Computed values

With HSE06, we obtain for a neutral Si-on-Au antisite (Si_Au) (8-fold site) in tetragonal CaAu6Si2 in P4/mmm, tetragonal (simulation box of 36 atoms) a density of states within about 0.4 eV of the Fermi level of 0.261 states/eV per atom.